Computed values

Crystal & System & Theory & Remark & Result \\
\hline
a-HfO₂ slab with 6.7 surface OH per nm² & reaction [C6H4N3]* + Hf(NMe2)4 → NMe2* + [C6H4N3]Hf(NMe2)3* (Hf(NMe2)4 = tetrakis(dimethylamido)hafnium) at a full inhibitor layer of benzotriazole (bound by benzotriazole + OH* → C6H4N3* + H2O; 4.2 per nm²), less one molecule per cell,, 1.19 nm² cell, gas at 10 Pa & transition-state theory on rev-vdW-DF2//r²SCAN+rVV10 & not checked against measurements; from a constrained structure, not a true saddle; in the adsorbed product the ligand only bridges to the surface; one patch of a glass that a learned potential made; the product can fall back, so it assumes a further step that takes 1 s; the top is only an upper limit; the top may be a constrained point on the way into the layer; the top of the way in, as none of the reaction's own was located; with estimated vibrations & log10 of the net rate per site in s⁻¹, ignoring competing reactions (150 °C) -15.7; log10 of the net rate per site in s⁻¹, ignoring competing reactions (250 °C) -15.1; log10 of the net rate per site in s⁻¹, ignoring competing reactions (350 °C) -16.0 \\
amorphous Si3N4 with 4.3 NH2 and 4.3 NH per nm² & reaction N-H* + Ru(dmpd)2 → N-Ru(dmpd)* + Hdmpd (Ru(dmpd)2 = bis(2,4-dimethylpentadienyl)ruthenium), 1.16 nm² cell, gas at 10 Pa & transition-state theory on rev-vdW-DF2//r²SCAN+rVV10 & this method missed its lab check on sticking probabilities; an upper limit; its edge-sharing tetrahedra may be unusually reactive; one patch of a glass that a learned potential made; the slab has a lower form & log10 of the net rate per site in s⁻¹, ignoring competing reactions (150 °C) -6.4; log10 of the net rate per site in s⁻¹, ignoring competing reactions (250 °C) -5.6 \\
clean β-Mo₂N-type tetragonal W₂N(001) & reaction MoCl5 → MoCl4* + Cl*, 1.46 nm² cell, gas at 10 Pa & transition-state theory on r²SCAN+rVV10 & this method missed its lab check on sticking probabilities; its electronic state is in doubt; no saddle was found; the product can fall back, so it assumes a further step that takes 1 s; the slab has a lower form & log10 of the net rate per site in s⁻¹, ignoring competing reactions (150 °C) -1.6; log10 of the net rate per site in s⁻¹, ignoring competing reactions (250 °C) -1.2; log10 of the net rate per site in s⁻¹, ignoring competing reactions (350 °C) -0.9; log10 of the net rate per site in s⁻¹, ignoring competing reactions (450 °C) -0.6 \\
bare W(110) & reaction [C4H9S]* + LaCp3 → C5H5* + [C4H9S]La(C5H5)2 (LaCp3 = tris(cyclopentadienyl)lanthanum) at a full inhibitor layer of butanethiol (bound by BuSH → C4H9S* + ½ H2; 6.1 per nm²), 1.48 nm² cell, gas at 10 Pa & transition-state theory on rev-vdW-DF2//r²SCAN+rVV10 & not checked against measurements; an inhibitor lifts off the surface, over an unknown barrier; from a constrained structure, not a true saddle; the final products' energy is unknown; with estimated vibrations & log10 of the net rate per site in s⁻¹, ignoring competing reactions (150 °C) -89.2; log10 of the net rate per site in s⁻¹, ignoring competing reactions (250 °C) -72.7; log10 of the net rate per site in s⁻¹, ignoring competing reactions (350 °C) -61.4 \\
a-SiO₂ slab with 4.1 surface OH per nm² & reaction O-H* + RuCpEt(CO)2 → O-Ru(C5H5)(CO)2* + C2H6 (RuCpEt(CO)2 = dicarbonyl(cyclopentadienyl)(ethyl)ruthenium) at a full inhibitor layer of bis(dimethylamino)dimethylsilane (bound by SiMe2(NMe2)2 + H* → SiC4H12N* + C2H7N; 2.1 per nm²), less one molecule per cell,, 1.45 nm² cell, gas at 10 Pa & transition-state theory on rev-vdW-DF2//r²SCAN+rVV10 & not checked against measurements; one patch of a glass that a learned potential made; the reference layer relaxed to a lower form; the slab has a lower form; with estimated vibrations & log10 of the net rate per site in s⁻¹, ignoring competing reactions (150 °C) -15.3; log10 of the net rate per site in s⁻¹, ignoring competing reactions (250 °C) -12.7; log10 of the net rate per site in s⁻¹, ignoring competing reactions (350 °C) -10.8 \\
bare Cu(111) & reaction [C6H6N]* + Ta(NtBu)(NMe2)3 → NMe2* + [C6H6N]Ta(NtBu)(NMe2)2 (Ta(NtBu)(NMe2)3 = (tert-butylimido)tris(dimethylamido)tantalum) at a full inhibitor layer of aniline (bound by aniline → C6H6N* + ½ H2; 5.4 per nm²), less one molecule per cell,, 1.48 nm² cell, gas at 10 Pa & transition-state theory on rev-vdW-DF2//r²SCAN+rVV10 & not checked against measurements; a surface atom is drawn up, over an unknown barrier; no saddle was found; the products lie above the transition state; with estimated vibrations & log10 of the net rate per site in s⁻¹, ignoring competing reactions (150 °C) -18.6; log10 of the net rate per site in s⁻¹, ignoring competing reactions (250 °C) -14.7; log10 of the net rate per site in s⁻¹, ignoring competing reactions (350 °C) -12.0 \\
Si(100)-(2×1), with one NH2 and one H on each dimer, and every NH2 on the same side of the row & reaction N-H* + HfCp(NMe2)3 → N-Hf(C5H5)(NMe2)2* + HNMe2 (HfCp(NMe2)3 = (cyclopentadienyl)tris(dimethylamido)hafnium), 1.18 nm² cell, gas at 10 Pa & transition-state theory on optB88-vdW//r²SCAN+rVV10 & r2SCAN+rVV10 missed its lab check on sticking probabilities & log10 of the net rate per site in s⁻¹, ignoring competing reactions (150 °C) -1.0; log10 of the net rate per site in s⁻¹, ignoring competing reactions (250 °C) -1.7; log10 of the net rate per site in s⁻¹, ignoring competing reactions (350 °C) -2.3; log10 of the net rate per site in s⁻¹, ignoring competing reactions (450 °C) -2.6 \\
native oxide of tungsten, modeled as amorphous WO₃ with 4.1 OH per nm² & reaction O-H* + MoCl5 → O-MoCl4* + HCl at a full inhibitor layer of acetic acid (bound by AcOH + OH* → C2H3O2* + H2O; 3.4 per nm²), less one molecule per cell,, 1.46 nm² cell, gas at 10 Pa & transition-state theory on r²SCAN+rVV10 & not checked against measurements; a product has no bond to the surface, and might desorb; an unconfirmed saddle; may be too low, as electrons probably enter the slab's coarsely sampled conduction band; one patch of a glass that a learned potential made; with estimated vibrations & log10 of the net rate per site in s⁻¹, ignoring competing reactions (250 °C) -4.2; log10 of the net rate per site in s⁻¹, ignoring competing reactions (400 °C) -3.4; log10 of the net rate per site in s⁻¹, ignoring competing reactions (550 °C) -2.8 \\
H-terminated Si₀.₅Ge₀.₅(100)-(2×1) (one H per dimer atom) & reaction Ge-H* + RuCp2 → Ge-Ru(C5H5)* + CpH (RuCp2 = bis(cyclopentadienyl)ruthenium), 1.22 nm² cell, gas at 10 Pa & transition-state theory on HSE06-D3(BJ)//r²SCAN+rVV10 & r2SCAN+rVV10 missed its lab check on sticking probabilities; one random arrangement of the alloy; with estimated vibrations & log10 of the net rate per site in s⁻¹, ignoring competing reactions (150 °C) -18.9; log10 of the net rate per site in s⁻¹, ignoring competing reactions (250 °C) -14.4; log10 of the net rate per site in s⁻¹, ignoring competing reactions (350 °C) -11.4; log10 of the net rate per site in s⁻¹, ignoring competing reactions (450 °C) -9.2 \\
a-InGaZnO₄ slab with 6.9 surface OH per nm² & reaction MoF6 → MoF5* + F* (with one of the surface's O pulled off it and onto the Mo), 1.16 nm² cell, gas at 10 Pa & transition-state theory on r²SCAN+rVV10 & this method missed its lab check on sticking probabilities; a lower, reacted state exists; an approximate top, which may be no true saddle; includes a rearrangement of the surface; one patch of a glass that a learned potential made; other bonds change too; the product can fall back, so it assumes a further step that takes 1 s; the saddle covers only part of the step; the saddle may be that of another motion; the slab has a lower form; with estimated vibrations & log10 of the net rate per site in s⁻¹, ignoring competing reactions (150 °C) 0.9; log10 of the net rate per site in s⁻¹, ignoring competing reactions (250 °C) 1.0; log10 of the net rate per site in s⁻¹, ignoring competing reactions (350 °C) 1.1; log10 of the net rate per site in s⁻¹, ignoring competing reactions (450 °C) 1.1 \\
amorphous MoO3 with 4.1 OH per nm² (a model of molybdenum's native oxide) & reaction [C4H9O3P]H* + MoCl5 → [C4H9O3P]MoCl4* + HCl at a full inhibitor layer of butylphosphonic acid (bound by BuPO3H2 + OH* → PC4H10O3* + H2O; 3.4 per nm²), 1.46 nm² cell, gas at 10 Pa & transition-state theory on r²SCAN+rVV10 & not checked against measurements; a chelated product may be lower; from a constrained structure, not a true saddle; one patch of a glass that a learned potential made; the products lie above the transition state; the separated products may be too high; with estimated vibrations & log10 of the net rate per site in s⁻¹, ignoring competing reactions (250 °C) -1.0; log10 of the net rate per site in s⁻¹, ignoring competing reactions (400 °C) -0.4; log10 of the net rate per site in s⁻¹, ignoring competing reactions (550 °C) -0.1 \\
a-Al₂O₃ slab with 7.2 surface OH per nm² & reaction [C7H5O2]* + MoCl5 → Cl* + [C7H5O2]MoCl4* at a full inhibitor layer of benzoic acid (bound by PhCOOH + OH* → C7H5O2* + H2O; 4.5 per nm²), 1.11 nm² cell, gas at 10 Pa & transition-state theory on rev-vdW-DF2//r²SCAN+rVV10 & not checked against measurements; from a constrained structure, not a true saddle; one patch of a glass that a learned potential made; the final products' energy is unknown; the slab has a lower form; with estimated vibrations & log10 of the net rate per site in s⁻¹, ignoring competing reactions (250 °C) -37.6; log10 of the net rate per site in s⁻¹, ignoring competing reactions (400 °C) -29.7; log10 of the net rate per site in s⁻¹, ignoring competing reactions (550 °C) -24.7 \\